GaS in Cmcm
functional: rev-vdW-DF2
harmonic average of the effective mass of holes over crystal directions: 0.392 m0

C4H20B4I2N2O6 in P-1, at 3 GPa
functional: HISS+SOC
remark: doubtful
harmonic average of the effective mass of holes over crystal directions: 8.309 m0